Task: estimate the DFT (LDA) result for ordered Mg₀.₈Zn₀.₂O (Immm).
Answer: VRH shear modulus G 122.0 GPa, E_VRH 299.0 GPa, VRH Poisson's ratio 0.226, longitudinal acoustic velocity (polycrystalline average) 8.818 km s⁻¹ and transverse sound velocity vt of the polycrystalline aggregate 5.248 km s⁻¹

Task: estimate the PET-OMat-S (machine-learned potential) result for TiCrSb2 (P-3m1).
Answer: VRH shear modulus G 41.11 GPa, E_VRH 104.7 GPa, elastic stiffness c11 122.8 GPa, elastic stiffness c12 59.70 GPa, elastic stiffness c13 63.70 GPa and elastic stiffness c33 85.59 GPa

Task: estimate the PBE+D3(BJ) result for ordered GaTe₀.₅Se₀.₅ (P6̄m2).
Answer: VRH shear modulus G 17.53 GPa, E_VRH 43.67 GPa, elastic stiffness c11 80.25 GPa, elastic stiffness c12 20.54 GPa, elastic stiffness c13 10.28 GPa and elastic stiffness c33 36.61 GPa

Task: estimate the RPBE result for SrCdSnH2 (P3m1) (remark: doubtful).
Answer: VRH shear modulus G 19.86 GPa, E_VRH 49.09 GPa, elastic stiffness c11 72.01 GPa, elastic stiffness c12 31.86 GPa, elastic stiffness c13 14.76 GPa and elastic stiffness c33 36.00 GPa